Computed values

gaseous Nb(NtBu)Br2 (name: dibromo(tert-butylimido)niobium) was studied in ωB97M-V//ωB97X-D3(BJ), where its contribution of niobium 4d atomic orbitals to the molecular orbital holding the excess electron in the relaxed anion equals 83 %, its contribution of bromine 4p atomic orbitals to the molecular orbital holding the excess electron in the relaxed anion equals 13 % and its root-mean-square radius of the excess electron's orbital at the optimized anion geometry equals 1.5 Å.
Within ωB97M-V//ωB97X-D3(BJ), gaseous NbFCl3 (name: trichlorofluoroniobium) is found to have a contribution of niobium 4d atomic orbitals to the molecular orbital holding the excess electron in the relaxed anion of 70 %, a contribution of chlorine 3p atomic orbitals to the molecular orbital holding the excess electron in the relaxed anion of 19 %, a fraction of the excess-electron orbital not spanned by the occupied free-atom shells at the anion equilibrium geometry of 7 % and a root-mean-square radius of the excess electron's orbital at the optimized anion geometry of 1.6 Å.
Within ωB97M-V//ωB97X-D3(BJ), gaseous Nb(NtBu)F (name: (tert-butylimido)fluoroniobium) (remark: a ground state's spin is unsure) is found to have a contribution of niobium 4d atomic orbitals to the molecular orbital holding the excess electron in the relaxed anion of 71 %, a contribution of niobium 5s atomic orbitals to the molecular orbital holding the excess electron in the relaxed anion of 20 %, a fraction of the excess-electron orbital not spanned by the occupied free-atom shells at the anion equilibrium geometry of 6 % and a root-mean-square radius of the excess electron's orbital at the optimized anion geometry of 1.6 Å.
gaseous NbCl5 (name: niobium pentachloride) was studied in ωB97M-V//ωB97X-D3(BJ), where its contribution of niobium 4d atomic orbitals to the molecular orbital holding the excess electron in the relaxed anion equals 66 %, its contribution of chlorine 3p atomic orbitals to the molecular orbital holding the excess electron in the relaxed anion equals 27 %, its fraction of the excess-electron orbital not spanned by the occupied free-atom shells at the anion equilibrium geometry equals 6 % and its root-mean-square radius of the excess electron's orbital at the optimized anion geometry equals 1.6 Å.